According to GGA-PBEsol, Cu2B2STe2Se (C2, monoclinic) has a mean atomic volume of 18 Å³/atom.
According to DFT-LDA, Pt2CuIn (Fm-3m) has a formation energy per atom of -0.3 eV per atom.